DFT results

r²SCAN run on intermetallic ScZrRuAl in P4mm finished: ε′(633 nm) = 11, Im(ε) at 633 nm = 30
r²SCAN+rVV10 run on Ba2Pd3ZnSb4 in P-4m2 finished: electronic density of states at the Fermi level N(EF) = 0.35 per eV per atom
r²SCAN run on CsAsF4 in P21 finished: electron effective mass along the b axis = 0.66 m₀, electron m* at 2° relative to the a axis = 5.2 m₀, electron m* at 2° relative to the a–b plane normal = 12 m₀
r²SCAN+U run on manganese titanium oxide (Mn2Ti3O8) in C2/m finished: zz component of the Mn electric-field-gradient tensor in its principal axis system = -1.45 ×10²¹ V/m², ηQ(Mn) = 0.61, absolute value of the nuclear quadrupole coupling constant of manganese = 11.6 MHz, highest-frequency Mn NQR line = 3.27 MHz